Calculated properties

When RhAu2Zn2 (I4/mmm) is calculated with r²SCAN, the ΔHf is -0.32 eV/atom.